{"formula": "PdCaO3", "sg": "Cmcm", "xc": "SG4", "incompressibility [GPa]": 156}
{"formula": "Ag2LaMg", "sg": "P6_3/mmc", "xc": "r2SCAN meta-GGA", "DOS within ~0.2 eV of EF [states/eV per atom]": 0.828}
{"formula": "strontium iodide", "sg": "R-3m", "case": "sheet, 3-layer slab", "xc": "HISS", "ionization potential (IP) [eV]": 7.71}
{"formula": "GaCoV3Se8", "sg": "R3m", "xc": "HSE06 hybrid DFT", "maximum local spin moment [Bohr magnetons]": 1.629}
{"formula": "Fe5Al3", "sg": "Im-3m", "case": "Pb substituting for Al, 1 in 12", "xc": "rMS-RPBEl", "remark": "doubtful: the cells may be in different spin or electronic states, so their differences needn't come from the stated change", "DOS within ~0.4 eV of EF [states/eV per atom]": 0.740, "near-EF spin polarization [%]": -16.96, "net spin magnetic moment per cell [Bohr magnetons]": 15.02, "maximum local spin moment [Bohr magnetons]": 2.368}
{"formula": "Bi2SeO6", "sg": "Ccce", "case": "(110) surface, 8.0 Å film", "xc": "HSE06 hybrid DFT", "E_vac − E_CBM [eV]": 3.47}
{"formula": "α′-gallium(III) sulfide", "sg": "Cc", "case": "substitutional Rh impurity at the Ga site (site 2 of 2), substituted fraction x = 1/12", "xc": "r2SCAN meta-GGA", "substitution energy E_sub [eV]": 2.80}
{"formula": "CuAl2", "case": "(010) film, ~8 Å slab cut parallel to {110} of the cubic parent structure, with Ru occupying the outermost Cu sites", "xc": "DFT (PBEsol)", "work function φ [eV]": 4.36}
{"formula": "(10-10) Bi2SmLi3 surface", "sg": "P-3m1", "case": "film 4.1 angstroms in thickness", "xc": "LDA+U", "remark": "doubtful: it includes the strain energy of another functional's geometry", "surface energy γ [J/m2]": 0.83}
{"formula": "Co8Mn", "sg": "I4/mmm", "xc": "DFT (PBEsol)", "enthalpy of formation [eV atom⁻¹]": 0.06}
{"formula": "Tl2MgSiTe4", "sg": "I-42m", "case": "neutral missing Si atom, supercell of 32 atoms", "xc": "DFT (PBEsol)", "calculated largest gap near EF [eV]": 0.407, "calculated energy of the lowest unoccupied state relative to the highest occupied state [eV]": 0.407}
{"formula": "Ti2LaBaO5", "sg": "P4/mmm", "case": "substitutional Ca impurity at the Ba site, substituted fraction x = 1/4", "xc": "DFT (PBEsol)", "DOS within ~0.4 eV of EF [states/eV per atom]": 0.353}
{"formula": "Zn2TiMg", "sg": "P4/mmm", "case": "substitutional In impurity at the Zn site, substituted fraction x = 1/16", "xc": "HSE06 hybrid DFT", "DOS within ~0.4 eV of EF [states/eV per atom]": 0.425}
{"formula": "Pd2PtTe4Se2", "sg": "Cm", "xc": "r2SCAN meta-GGA", "unit-cell parameter a [Å]": 12.60, "lattice constant b [Å]": 3.948, "lattice constant c [Å]": 8.821}
{"formula": "NbTaTi2C2", "sg": "P3m1", "case": "neutral interstitial Nb, supercell of 48 atoms", "xc": "r²SCAN+SOC", "DOS within ~0.4 eV of EF [states/eV per atom]": 0.599}
{"formula": "TiHf4SSe9", "sg": "Cm", "case": "sheet, 2-layer slab", "xc": "HSE06+D3", "ionization potential (IP) [eV]": 6.01}
{"formula": "InGaPSb", "sg": "Pmm2", "xc": "r²SCAN+rVV10", "volume per atom [Å³/atom]": 26.8}
{"formula": "(010) ReMn3O6 surface", "sg": "P2_1/c", "case": "film 5.2 angstroms in thickness", "xc": "r²SCAN+rVV10", "remark": "not the ground state", "calculated band gap [eV]": 0.45}
{"formula": "HfAlC2", "sg": "P4/mmm", "case": "neutral Hf vacancy, 32-atom cell", "xc": "r²SCAN+SOC", "DOS within ~0.4 eV of EF [states/eV per atom]": 0.506}
{"formula": "reidite (zirconium silicate)", "xc": "DFT (PBEsol)", "Hill-averaged shear modulus GH [GPa]": 110.0, "Young's modulus (Voigt–Reuss–Hill average) [GPa]": 286.8, "single-crystal elastic constant C11 [GPa]": 436.9, "single-crystal elastic constant C12 [GPa]": 193.3, "single-crystal elastic constant C13 [GPa]": 153.8, "single-crystal elastic constant C33 [GPa]": 342.2, "expt.": "ZrSiO4 (zircon, I41/amd): shear modulus 109 GPa (single crystal, 298 K, isotropic average, nonmetamict), Young's modulus 230 GPa (298 K, approximate)"}
{"formula": "MoNbS2Se2", "sg": "Cm", "case": "sheet, 2-layer slab", "xc": "HSEsol", "remark": "doubtful", "work function φ [eV]": 5.84}
{"formula": "Zn2CuP2O8", "sg": "P-1", "xc": "BEEF-vdW", "reciprocal of the direction-averaged inverse hole effective mass [m_e]": 2.700, "maximum local spin moment [Bohr magnetons]": 0.617}
{"formula": "MgTaRuIr", "sg": "F-43m", "case": "(110) surface, 6.6 Å film", "xc": "r²SCAN+D3(BJ)-ATM+SOC", "remark": "doubtful: it includes the strain energy of another functional's geometry", "surface energy γ [J/m2]": 2.80}
{"formula": "GaPd2Mg", "sg": "Fm-3m", "xc": "r²SCAN-L", "DOS within ~0.2 eV of EF [states/eV per atom]": 0.392, "average vF [10⁵ m/s]": 8.733}